Simulation summary

With DD-r²SCAN, we obtain for the aluminum-nitrogen pair (Al_Ge–N_Ge) in Ge (germanium) (most favourable atomic arrangement for each defect charge) a lowest eigenvalue of the elastic dipole tensor in charge state -2, with the Fermi level at the VBM (positive for lattice expansion) of -14.9 eV, an elastic dipole tensor, middle principal component, q = -2, EF at VBM, positive if the defect expands the lattice of -14.2 eV and a highest elastic dipole principal value for the defect with charge -2, Fermi level at the top of the valence band (expansion positive) of 4.7 eV. With HSE06, we obtain for the aluminum-yttrium pair (Al_Si–Y_Zr) in zircon (ZrSiO4) (charge -1, spin 1/2, about Cs symmetry, nucleus: Al with 4 O at 1.70 to 1.80 Å, part of the defect, 1.8 Å from the atom with the most spin) a spin density integrated over the atom's Voronoi cell of -0.004 electrons, a net s-electron spin within the atom's projector augmented-wave sphere of -0.003 electrons, an integrated p spin density inside the atomic PAW sphere of -0.006 electrons and a d-orbital spin population in the atom's PAW sphere of 0.001 electrons. Calculations on an In atom (bonded to 5 O; 2.60 Å from the defect) at two interstitial H from a split H2 (charge 0; as one H on metal and a hydroxyl; the metals nearest to either H are In at 1.8 Å, In at 2.6 Å, In at 2.6 Å, In at 2.6 Å and In at 2.7 Å) in amorphous In-Ga-Zn-O (In:Ga:Zn = 4:1:1) with LAK on r²SCAN geometries (remark: such values missed their lab check, which had only other elements; a learned potential made the glass) yield a ¹¹⁵In C_Q of 237 MHz. Calculations on the band of the symmetric Mo-N stretch of NH bonded to two Mo and N (mixed with the skeletal bend at NH bonded to two Mo and N; one mode per cell) at the reacting site after the step N2H4 → NHNH2* + H* (N2H4 dissociates at a bond to H) on Mo(110) with a (2×1) half-layer of O in threefold hollows (cell area 1.1 nm²) with rev-vdW-DF2 (remark: such values missed their lab check in r2SCAN+rVV10; the product may have lower forms) yield a harm. freq. of 522 cm^-1. Calculations on a short-circuited TaC(110)/wurtzite AlN(0001)/TaC(110) capacitor (8 cation layers, mismatch taken up by straining the rock-salt TaC, abrupt interfaces, no domain walls) with PBEsol with a finer k-mesh on r²SCAN+rVV10 geometries (remark: the same calculation in r2SCAN+rVV10 missed its lab check; an electrode reconstructed; includes any change in the interface's bonding) yield an n-type SBH difference between polarization states (away from minus toward the electrode) of 0.08 eV. Calculations on a Ga atom (with a share of the trapped electrons; neighbours O at 1.88, 1.97, 2.08 and 2.08 Å; nearest metal Ga at 2.54 Å; 1.65 Å from the defect) at an O vacancy (charge 0; the missing O was bonded to 3 Ga; nearest metals Ga at 1.4 Å, Ga at 1.7 Å, Ga at 2.3 Å, Ga at 3.0 Å and Ga at 3.6 Å) in am-Ga2O3 with r²SCAN ΔSCF (remark: not checked against measurements; a learned potential made the glass) yield an EB(Ga 2p) − ⟨EB(Ga 2p, defect-free film)⟩ of -0.52 eV. With r²SCAN, we obtain for hexagonal SiC (4H, P6₃mc) with 1.3×10²¹ Pb atoms/cm³ occupying 2.78% of the Si positions (charge-neutral periodic doping, hexagonal site bonded to 4 carbon atoms, cell fixed to the undoped r2SCAN lattice, dopant site symmetry 3m, no spin-orbit interaction) (remark: not checked against measurements; another form is close in energy, and other methods may prefer it) a shift of the lowest VBM sublevel (doped − undoped) of -0.381 eV, a spectral weight (SW) of the lowest of the levels split from the top of the valence band of 19 %, an energy shift upon doping of the second-lowest component of the split valence band maximum of 0.086 eV and a share of the valence-band-edge spectral weight in the second-lowest split level of 78 %. With PBEsol + non-self-consistent spin-orbit coupling on rescaled r²SCAN geometries, we obtain for an isolated [001] wire in vacuum, 1.56 nm in diameter, of ZrSi2 (zirconium disilicide) (space group Cmcm) (wire stoichiometry Zr14Si28, 42 atoms in the 1D unit cell) (remark: partly reconstructed from the ideal cut) a N(EF) of 0.556 states/(eV atom). Calculations on the reaction O(g) → O(surface) on O-adsorbed Ir(100) (θ = 3.4 O/nm², initially adsorbate-free surface) (1.18 nm² surface cell) with r²SCAN+rVV10 (remark: this method missed its lab check) yield a mean energy of reaction for building up this coverage from zero of -5.03 eV. Calculations on interstitial N near the interface of SiO2 on Si3N4 (1.3 Å into the amorphous Si3N4 from interface 1, bonded to 1 N + 1 Si at charge +1, bonded to 1 N + 2 Si at charge -1) with HSE06 (remark: one site in one model) yield a M_tot (spin) for charge state -1 of 0.00 Bohr magnetons, a d_min of the N atom (bond to N, q = -1) of 1.505 Å and an intrinsic atomic orbital charge, N atom, q = -1 of -0.83 e. With r²SCAN, we obtain for the Si adatom on Ni/Si-terminated δ-Ni2Si(001) (bulk-terminated, minimum-surface-energy termination) (remark: this method missed its lab check on pure metals' adatoms; its lowest form is Ni vacancy plus Si adatom plus Ni adatom; this ideal face wouldn't be stable in equilibrium) an E‡ for migration at right angles to [010], relative to the unreconstructed defect configuration of 0.74 eV. Calculations on a vacant aluminum site (Va_Al) in θ-aluminum(III) oxide (space group C2/m) (4-fold O-coordinated Al site, mean distance 1.77 Å, total magnetic moment 3 μB for q = 0 and 2 μB for q = -1) with DD-r²SCAN (remark: the spin is unsure; such values missed their lab check) yield a luminescence band width at 0 K for capture of an electron by the defect with charge 0 of 0.88 eV. With HSE06 on r²SCAN geometries, we obtain for a Ga atom (with a share of the trapped electrons; neighbours O at 1.90, 1.91, 1.94 and 2.24 Å; nearest metal Ga at 2.76 Å; 1.72 Å from the defect) at an O vacancy with one H 2.4 Å away (charge -1; as H on metal; the missing O was bonded to 3 Ga; the metals nearest to the vacant site are Ga at 1.5 Å, Ga at 1.7 Å, Ga at 2.1 Å, Ga at 3.1 Å and Zn at 3.4 Å) in non-crystalline Ga-Zn oxide of metal composition Ga:Zn = 5:1 (remark: such values missed their lab check; a learned potential made the glass; metals trap two of the electrons; the sign means little, as η is near 1) a nuclear quadrupole coupling constant C_Q of ⁷¹Ga of -18.4 MHz and an EFG tensor asymmetry of 0.99. With r²SCAN, we obtain for an In atom (bonded to 5 O at 2.08 to 2.31 Å) in amorphous In-Ga-Zn-O (In:Ga:Zn = 2:3:1) (quenched sample no. 8, free of defects) (remark: such values missed their lab check, which had only other elements; a learned potential made the glass) a ¹¹⁵In C_Q of -182 MHz and an EFG tensor asymmetry of 0.36. Calculations on a Si atom (bonded to H and 3 N, and to O of the surface) of intact adsorbed SiH(NMe2)3 on bare, unpassivated (-111) surface of the monoclinic polymorph of HfO2 (adsorbed at a surface density of 0.76 × 10¹⁴ per cm²) with r²SCAN ΔSCF on r²SCAN+rVV10 geometries (remark: its lab check passed, but had no case like this) yield a binding energy Eb of the silicon 2p3/2 level with respect to the vacuum level of the surface without adsorbates (calibrated to one measured line) of 106.94 eV. Calculations on a technetium-on-germanium substitution (Tc_Ge) in rutile germanium(IV) oxide (space group P4_2/mnm) (charge -1, spin 1, about D2h symmetry, nucleus: Ge with 6 O at 1.85 to 1.93 Å, 3.42 Å from the atom with the most spin, mean of 4 alike) with r²SCAN on HSE06 geometries yield a ⁷³Ge NQCC (eQV_zz/h) of 10.5 MHz and a spin density integrated over the atom's Voronoi cell of -0.002 electrons.